molybdenum rhenium tin sulfide Mo2ReSnS8 in Amm2, No. 38 / r2SCAN (remark: doubtful: it includes the strain energy of another functional's geometry) / energy per atom referenced to the Pmm2-ordered phase with 57% unlike pairs: -7.347 meV per atom